DFT results

formula & space group & functional & span between the two doping limits [eV] \\
\hline
Na6Mg3Si4Se12 & P2 & derived from HSE06, and from the study of doping limits (r2SCAN+rVV10, against HSE06's band edges) & 0.50 \\
ordered MgIn$_{0.25}$Ga$_{1.75}$Te$_{4}$ & #1 & derived from HSE06, and from the study of doping limits (r2SCAN, against HSE06's band edges) & 0.16 \\
KInGe4Se6S4 & C2221 & derived from HSE06, and from the study of doping limits (r2SCAN+rVV10, against HSE06's band edges) & 0.97 \\
MgGa2GeP4 & I-4 & derived from HSE06, and from the study of doping limits (r2SCAN, against HSE06's band edges) & 0.19 \\